According to rev-vdW-DF2//r2SCAN+rVV10, (dimethylamino)trimethylsilane adsorbed on bare (100) face of TiN (supercell area of 1.16 nm²) (remark: not checked against measurements) has an adsorption energy for molecular (undissociated) adsorption, negative if favourable of -0.98 eV.